First-principles data

Crystal & Space group & System & Method & Remark & ΔE$_{sub}$ [eV] \\
\hline
InGa$_{3}$Te$_{3}$Se & P3m1, No. 156 & As$_\text{Se}$, 1-in-4 replacement & r²SCAN+D3(BJ) & doubtful & 1.44 \\